At the r²SCAN+D3(BJ)-ATM level, cubic Rh2ZnGe (space group Fm-3m) shows an electronic density of states near the Fermi level (within about 0.2 eV) of 0.466 states/eV per atom and an average band velocity magnitude at EF of 4.274 10⁵ m/s.